DFT results

r²SCAN run on KCsH2I4 [I422, no. 97], on the lattice of CsRbH2I4 finished: lowest optical phonon frequency at Γ (imaginary shown as negative) = 15.63 cm^-1, ε∞ (isotropic average) = 3.083, polarization-averaged long-wavelength refractive index = 1.756, double refraction (ne − no) = -0.233
MACE-MPA-0 (machine-learned potential) run on C5Si3 [Pm, no. 6] finished: lowest optical phonon frequency at Γ (imaginary shown as negative) = 256.4 cm^-1